Simulation summary

With ωB97M-V with measured sublimation enthalpies, we obtain for the reaction MoBr4(g) + 1/2 Si2H6(g) → Mo(s) + SiBr4(g) + 3/2 H2(g) (remark: this method missed its lab check) a change in enthalpy on reaction, ΔH, at 298 K of -3.37 eV. With rev-vdW-DF2, we obtain for Al(iPr-amd)(CH3) adsorbed on Cu(111) (iPr-amd: N,N'-diisopropylacetamidinate) (remark: this method missed its lab check) a formation energy ΔE_f with respect to solid aluminum and gaseous CH4, NH3 and H2 of 4.84 eV.